Computed values

Formula & Theory & Remark & BDE at 0 K [eV] \\
\hline
gas-phase dissociation AgCl(PMe3) → AgCl + PMe3 & ωB97M-V//ωB97X-D3(BJ) & not checked against measurements & 1.76 \\
reaction TiCl4(CO)(g) → TiCl4(g) + CO(g) & B2GP-PLYP-D3(BJ)//ωB97X-D3(BJ) & not checked against measurements & 0.02 \\